HfSnS4 [Cmmm] by DFT (r2SCAN) → electronic density of states near the Fermi level (within about 0.2 eV) 0.041 states/eV per atom